We ran PBEsol on SrRhCoP2 [I-4m2] and found that its lowest zone-center optical phonon frequency (negative if imaginary) is 108.7 cm^-1. When Ge<sub>3</sub>Si<sub>2</sub>C [I-4m2] is calculated with LDA, the lowest zone-center optical phonon frequency (negative if imaginary) is 85.88 cm^-1. We ran HISS on SrAlGaPo<sub>4</sub> [I222] and found that its lowest zone-center optical phonon frequency (negative if imaginary) is 29.14 cm^-1. We ran PBEsol on Mg<sub>3</sub>SnS<sub>4</sub> [P4/mmm] (applied [100]–[001] shear of +3.6%) and found that its lowest zone-center optical phonon frequency (negative if imaginary) is 63.77 cm^-1. When InTe [R3m] (-1.5% biaxial strain in the (0001) plane) is calculated with rev-vdW-DF2, the lowest zone-center optical phonon frequency (negative if imaginary) is 32.20 cm^-1. We ran rVV10 on SnIn<sub>4</sub>Se<sub>7</sub> [P-3m1] and found that its lowest zone-center optical phonon frequency (negative if imaginary) is -61.15 cm^-1. When Al2SiO5 [Cmcm] (on the lattice of Al2TiO5) is calculated with r2SCAN, the lowest zone-center optical phonon frequency (negative if imaginary) is 112.4 cm^-1, the average electronic part of the relative permittivity is 3.045 and the mean long-wavelength refractive index is 1.745. In experiments on unstrained Al2SiO5 (sillimanite, Pnma), the refractive index is 1.66 (at 589 nm, average over directions). We ran PBEsol on ordered Ba<sub>0.25</sub>Sr<sub>0.75</sub>HfO<sub>3</sub> [P4/mmm] and found that its lowest zone-center optical phonon frequency (negative if imaginary) is -49.89 cm^-1, its average electronic part of the relative permittivity is 4.546, its mean long-wavelength refractive index is 2.132 and its optical birefringence (extraordinary minus ordinary) is 0.000. When Ti<sub>2</sub>ZrVGe<sub>2</sub> [P-4m2] (biaxially strained by -1.5% in the (001) plane) is calculated with HSE06, the lowest zone-center optical phonon frequency (negative if imaginary) is 119.5 cm^-1. We ran HSE06 on AgGaSe2 [R-3m] and found that its lowest zone-center optical phonon frequency (negative if imaginary) is 30.81 cm^-1. We ran HSE06 on ordered Mg<sub>0.2</sub>Cd<sub>0.4</sub>Hg<sub>0.4</sub>Se [I-4m2] ([110] axis strained uniaxially by -2.4%) and found that its lowest zone-center optical phonon frequency (negative if imaginary) is 22.22 cm^-1. We ran PET-OMat-S (machine-learned potential) on TaMo<sub>5</sub>Pt<sub>2</sub> [P-4m2] and found that its lowest zone-center optical phonon frequency (negative if imaginary) is 72.68 cm^-1. When VIr3 [Pm-3m] (at 3 GPa) is calculated with r2SCAN, the lowest zone-center optical phonon frequency (negative if imaginary) is 122.9 cm^-1. When Zr<sub>2</sub>TiS<sub>3</sub>H<sub>3</sub>I<sub>3</sub> [Cm] (fixed Zr<sub>2</sub>TiS<sub>3</sub>H<sub>3</sub>Br<sub>3</sub> cell) is calculated with r2SCAN+D3(BJ), the lowest zone-center optical phonon frequency (negative if imaginary) is 113.8 cm^-1. When PdSe2Br2Cl4 [P-1] (at 6 GPa) is calculated with rVV10 (remark: doubtful: the cells may differ in a second way, such as a distortion that only some of them made, so their differences needn't come from the stated change), the lowest zone-center optical phonon frequency (negative if imaginary) is 46.61 cm^-1. We ran r2SCAN on eta-AuSn<sub>4</sub> [Ccce] (biaxially strained by -0.8% in the (001) plane) and found that its lowest zone-center optical phonon frequency (negative if imaginary) is 31.90 cm^-1.